[rev-vdW-DF2] reaction Mo(N(CH3)2)* → Mo(CH3NCH2)* + H* on Si-terminated Mo3Si(110) (remark: this method puts whole depositions too far uphill): ΔE of reaction with adsorbates at infinite separation = 0.37 eV
[HSE06] ZrO2/SiO2 on Si(001), O atom (bonded to 3 Zr at 2.08 to 2.17 Å; 4.4 Å into the amorphous ZrO2 from the SiO2/ZrO2 interface nearest the channel's upper face) in a stack (remark: one small model of the interface): q_IAO(O) in the ground state = -0.81 e
[transition-state theory on r²SCAN+rVV10] amorphous HfO2 with 6.7 OH/nm², reaction PH3 → PH2* + H*, supercell area 1.19 nm², p_gas = 10 Pa (remark: this method missed its lab check on sticking probabilities; a lower path may exist; one patch of a glass that a learned potential made; other bonds change too; with estimated vibrations): log10 of the pre-exponential factor for the reaction from the adsorbed state in s⁻¹ at 250 °C = 11.5, common logarithm of the forward reaction rate coefficient (per second, from the adsorbed state) at 250 °C = -6.8
[transition-state theory on optB88-vdW//r²SCAN+rVV10] clean TiN(100) surface, bis(ethylcyclopentadienyl)ruthenium adsorbed on a full inhibitor layer of chlorotrimethylsilane (bound by SiMe3Cl → SiC3H9* + Cl*; 2.2 per nm²), less one molecule per cell,, supercell area 1.78 nm², p_gas = 10 Pa (remark: not checked against measurements; with estimated vibrations): log10 θeq of the intact molecule at 250 °C, neglecting reactions = 0.0
[a mean-field microkinetic model on r²SCAN+rVV10//rev-vdW-DF2 (worse than guessing on published processes)] thermal ALD of WSi2 on Si-terminated tetragonal WSi2(112) from WCl5, then SiH3N(CH3)2, doses: 10 Pa for 2 s then 100 Pa for 10 s, with 5 s purges (remark: this model missed its lab check; some by-products' volatility is assumed; saturation is unsure, as dense layers rebuild the surface; no growth of WSi2; that may be false, as this functional puts deposition too far uphill): net growth per cycle (GPC) of Si at 200 °C = 0.00 atoms/nm², net growth per cycle (GPC) of W at 200 °C = 0.00 atoms/nm²
[r²SCAN-D4//ωB97X-D3(BJ)] gas-phase dissociative ionization e⁻ + InMe2(SH) → InMe2⁺ + SH + 2 e⁻ (remark: not checked against measurements): thermochemical threshold at 0 K = 9.21 eV
[r²SCAN-D4//ωB97X-D3(BJ)] gaseous ScCp, name: (cyclopentadienyl)scandium (remark: not checked against measurements): vertical ionization energy = 5.54 eV, adiabatic ionisation potential (AIP) = 5.50 eV, vertical electron affinity (VEA) = 0.49 eV, adiabatic electron affinity EA_ad = 0.53 eV, VDE of the anion = 0.56 eV
[LAK on r²SCAN geometries] In2O3 in the amorphous phase, O atom (bonded to 4 In; 3.38 Å from the defect) at interstitial H (charge -1; as a hydroxyl; nearest metals In at 2.6 Å, In at 2.7 Å, In at 2.7 Å, In at 2.8 Å and In at 2.9 Å) (remark: such values missed their lab check; a learned potential made the glass; it may ionize in a larger cell; metals trap two of the electrons, and in HSE06 such forms are almost never as stable as charge +1): NQCC C_Q for ¹⁷O = -1.36 MHz
[LAK ΔSCF on r²SCAN geometries] amorphous InGaZnO4 cooled from the melt at 270 K/ps, In atom (with a share of the trapped electrons; neighbours O at 2.11, 2.15, 2.17 and 2.18 Å; nearest metal Ga at 3.03 Å; 1.98 Å from the defect) at an O vacancy (charge 0; the missing O was bonded to 2 In and 1 Ga; nearest metals Ga at 1.7 Å, In at 2.0 Å, In at 2.5 Å, Zn at 2.9 Å and In at 3.0 Å) (remark: not checked against measurements; a learned potential made the glass): In 3d core-level binding energy shift relative to the In average in the defect-free film = -0.32 eV
[r2SCAN] Ni2Si [Pnma], H migration by the interstitial mechanism, at the highest saddle for diffusion within the (100) plane, H next to 2 Ni and 2 Si: closest H-Ni contact = 1.56 Å, closest H-Si contact = 1.82 Å, distance between the H atom and the closest Ni site of the perfect lattice = 1.41 Å, jump length λ of the hydrogen atom = 2.45 Å
[r2SCAN] cubic Si [Fd-3m], pure shear stress on the (111) plane in the [-1-12] direction: length of the most stretched Si–Si bond at 17.5% shear strain = 2.393 Å, length of the most stretched Si–Si bond at 21% shear strain = 2.410 Å
[transition-state theory on rev-vdW-DF2//r²SCAN+rVV10] Cu (111), bare, reaction RuO4 → RuO3* + O* at a full inhibitor layer of aniline (bound by aniline → C6H6N* + ½ H2; 5.4 per nm²), less one molecule per cell,, supercell area 1.48 nm², p_gas = 10 Pa (remark: not checked against measurements; from a constrained structure, not a true saddle; the adsorbed precursor is ionized, so this holds only at about one per cell; the rate leaves out the wait in a deeper state, so may be far too fast; the top may be a constrained point on the way into the layer; with estimated vibrations): base-10 logarithm of the per-site net rate in s⁻¹ at 150 °C, assuming no competing reactions = -7.5, base-10 logarithm of the per-site net rate in s⁻¹ at 250 °C, assuming no competing reactions = -6.0, base-10 logarithm of the per-site net rate in s⁻¹ at 350 °C, assuming no competing reactions = -4.9
[ωB97X-D3(BJ)] gas-phase reaction MoO2Br2 + SiH3OSiOSiH3 → MoO2(SiBr(OSiH3)2)Br, second reactant: a molecular model of a twofold Si, which is a silylene; surface modeled: silica (remark: a species has a lower, rearranged form): ΔS of reaction at 1 bar and 298 K = -171.7 J/(mol K), zero-point energy correction to the reaction enthalpy = 5.1 kJ/mol
[r²SCAN with HSE06 band edges] zinc-blende GaAs [F-43m], Bi on Ga's site (remark: unreliable, as a larger cell changes the relaxation energy greatly): average phonon energy ⟨ħω⟩ for hole trapping at a defect of charge 0 = 18 meV
[ωB97M-V//PBE0-D3(BJ)] gaseous VPh4: ground-state multiplicity = 2
[r2SCAN] hexagonal B2 Zr1 [P6/mmm], AlB2-type crystal, [-12-10] shear loading on (10-11), cell otherwise free to relax: min. phonon freq. (24.5% shear strain, small-supercell q-points, excl. Γ acoustic modes, imaginary if < 0) = 2.90 THz